DFT results

Task: estimate the GGA-PBE result for gamma-CaSO$_{4}$ (P6$_{2}$22, #180).
Answer: formation energy per atom -2.18 eV per atom
Experimentally, it has a formation enthalpy of -339.21 kcal/mol (soluble, β).

Task: estimate the r²SCAN result for CrGdO$_{3}$ (Pnma, #62).
Answer: volumetric mass density 7.67 g cm⁻³, formation energy with respect to competing phases -76 meV/atom and cohesive energy E$_{c}$ 6.36 eV per atom
In experiments on it, the density is 7.662 g/cm³ (perovskite, from unit-cell volume).

Q: What does GGA-PBE give for LiCaCl3 (Cmc21)?
A: The volumetric mass density is 1.96 g cm⁻³, the formation energy with respect to competing phases is 46 meV/atom and the cohesive energy E$_{c}$ is 3.73 eV per atom.

Q: What does r²SCAN give for Tc$_{4}$LaO$_{12}$ (Im$\bar{3}$m, #229)?
A: The volumetric mass density is 5.47 g cm⁻³, the formation energy with respect to competing phases is 57 meV/atom, the cohesive energy E$_{c}$ is 5.58 eV per atom and the D(E$_{F}$) is 0.40 per eV per atom.

Task: estimate the r2SCAN+rVV10 result for NiLaI (P$\bar{3}$m1, #164).
Answer: atomic volume 29.4 Å³ per atom

Task: estimate the r2SCAN+rVV10 result for Sn$_{2}$OF$_{5}$ (C2/m, #12).
Answer: magnetic moment per atom 0.00 μB per atom

Task: estimate the r²SCAN result for ordered Mg$_{0.75}$Zn$_{0.25}$Ag (I4/mmm, #139).
Answer: atomic volume 17.3 Å³ per atom

Task: estimate the r²SCAN result for ZnNa$_{2}$O$_{2}$ (Pbcn, #60).
Answer: atomic volume 12.9 Å³ per atom